Calculated properties

When Sb2O3 [Pccn] is calculated with HSE06 hybrid DFT, the ε_inf is 4.57, the n is 2.14, the optical birefringence is 0.181, the R (below E_g) is 0.131 and the high-frequency polarizability α_∞ is 11.1 Å³ per formula unit. Experimentally, it has a refractive index of 2.35 (orthorhombic, at 589 nm) and a size of the birefringence of 0.17 (valentinite, single crystal).
We ran r²SCAN + SOC on holes in Al2CTe [I-42d, no. 122] (remark: The undoped crystal's own electrons and holes change the coefficient by 10 μV/K or more up to 10¹⁸ per cm³ at 900 K, and the second set's often at heavier doping and lower temperature too. Those values hang on the gap, and on giving electrons and holes the same relaxation time. r2SCAN usually makes a gap too narrow. HSE06 gives these bands a gap of 1.26 eV) and found that its Seebeck coefficient (1e+18 cm⁻³ doping, 300 K) is 550 μV/K, its Seebeck coefficient (1e+19 cm⁻³ doping, 300 K) is 360 μV/K, its Seebeck coefficient (1e+20 cm⁻³ doping, 300 K) is 204 μV/K and its Seebeck coefficient (1e+21 cm⁻³ doping, 300 K) is 83 μV/K.
When Zn4KSb3O12 [R3, no. 146] is calculated with r2SCAN meta-GGA, the centre wavenumber of the strongest Raman band is 716 cm-1, the area fraction of the most intense Raman line in per cent is 40, the Raman efficiency (strongest line) is 230 ×10⁻⁹ per cm per sr, the differential Raman cross section per unit volume summed over all lines is 580 ×10⁻⁹ per cm per sr and the average electronic permittivity ε_el is 3.74.
We ran r2SCAN meta-GGA on InBeLa3S7 [P63, no. 173] (absolute temperature 300 K) and found that its 50% quantile of the κ_L-weighted phonon frequency distribution for a 100 nm grain size is 41 cm-1 and its 90% quantile of the κ_L-weighted phonon frequency distribution for a 100 nm grain size is 138 cm-1.
When electrons in the conduction band of Cu3CsO2 [P-3m1, no. 164] is calculated with HSE06 + SOC, the Seebeck coefficient (1e+18 cm⁻³ doping, 900 K) is -715 μV/K, the Seebeck coefficient (1e+19 cm⁻³ doping, 900 K) is -517 μV/K, the Seebeck coefficient (1e+20 cm⁻³ doping, 900 K) is -322 μV/K and the Seebeck coefficient (1e+21 cm⁻³ doping, 900 K) is -144 μV/K.
When EuCsSiS4 [P212121, no. 19] (absolute temperature 600 K) is calculated with r²SCAN+rVV10, the median speed of the phonons responsible for heat conduction along the easiest heat-flow direction is 1.3 km/s and the median phonon lifetime (heat-carrying modes, κ_max direction) is 4.8 ps.
When Mo2WTe2Se2S2 [P3m1, no. 156] is calculated with r²SCAN+rVV10 (remark: has imaginary modes; may be too low, without LO-TO splitting), the maximum phonon frequency is 411 cm-1.
When TaGaPtO6 [P42nm, no. 102] is calculated with r2SCAN meta-GGA (remark: signs depend on the cell's orientation), the e15 is 0.04 C/m², the e31 is -0.02 C/m² and the e33 is -0.49 C/m².
We ran r2SCAN meta-GGA on HfScAgS4 [Imma, no. 74] and found that its wavenumber of the highest-lying longitudinal polar phonon is 365 cm-1.
We ran r²SCAN + SOC on Ba2PCl [R-3m] (remark: The undoped crystal's own electrons and holes change the coefficient by 10 μV/K or more up to 10¹⁸ per cm³ at 900 K, and the second set's often at heavier doping and lower temperature too. Those values hang on the gap, and on giving electrons and holes the same relaxation time. r2SCAN usually makes a gap too narrow. HSE06 gives these bands a gap of 1.81 eV) and found that its ratio of electrical conductivity to relaxation time at 900 K without doping is 0.0077 ×10¹⁸ per Ω m s.
When ScSiTe3 [P-31m, no. 162] is calculated with r²SCAN+rVV10, the maximum phonon frequency is 518 cm-1, the average phonon frequency is 165 cm-1, the Debye temperature Θ_D based on the mean phonon frequency ⟨ω⟩ is 316 K, the widest gap in the phonon density of states is 142 cm-1, the ZPE is 30.7 meV per atom and the specific isochoric heat capacity c_v at T = 298 K is 0.254 J/(g K).
We ran r²SCAN+rVV10 and r²SCAN on Cd2HgSe3 [Cc, no. 9] and found that its elastic constant C11 is 77.0 GPa, its elastic constant C12 is 44.5 GPa, its elastic constant C13 is 40.2 GPa, its elastic constant C22 is 77.1 GPa, its elastic constant C23 is 40.2 GPa and its elastic constant C33 is 81.9 GPa.